Calculated properties

[rVV10] C10H24N2O4 (C2/m) (remark: doubtful): electron effective mass = 4.31 m_e
[DFT (PBEsol)] Pb4GeSe5 (I4): electron effective mass = 0.39 m_e
[r²SCAN+rVV10] BaO5PbZr (C2/c): electron effective mass = 0.40 m_e
[optB88-vdW] ClGeI (Pnma) (remark: doubtful): electron effective mass = 0.43 m_e
[PBEsol+D3(BJ)] Sr2CaCl6 (C2/m): electron effective mass = 1.06 m_e
[r²SCAN+D3(BJ)] Cd2Zn3Se5 (I-4m2), +1.2% biaxial strain in the (001) plane: electron effective mass = 0.11 m_e
[DFT (PBEsol)] AlBaCuS3 (Cmcm): electron effective mass = 0.29 m_e
[r²SCAN+D3(BJ)] CaSbS3 (R-3): electron effective mass = 0.83 m_e
[DFT (PBEsol)] AgCuSe4Y2 (Pm), -2.4% (001) biaxial strain (remark: doubtful): electron effective mass = 0.63 m_e
[TASK] CdZn4Se5 (I-4m2), on the lattice of PbZn4Se5: electron effective mass = 0.15 m_e
[rev-vdW-DF2] At3P (R-3) (remark: doubtful): electron effective mass = 0.24 m_e
[r2SCAN meta-GGA] C4H7I2NTe2 (Cc), +2.4% axial strain in the [001] direction (remark: doubtful): electron effective mass = 2.69 m_e
[DFT (PBEsol)] MgTe (F-43m): electron effective mass = 0.17 m_e
[HSE06 hybrid DFT] O2Sc2Se (P-3m1): electron effective mass = 0.70 m_e
[r2SCAN meta-GGA] Pb3SnCd2Se6 (P-3m1): electron effective mass = 0.23 m_e
[r2SCAN meta-GGA] BaAl2Ti2O8 (P-3) (remark: doubtful): electron effective mass = 5.82 m_e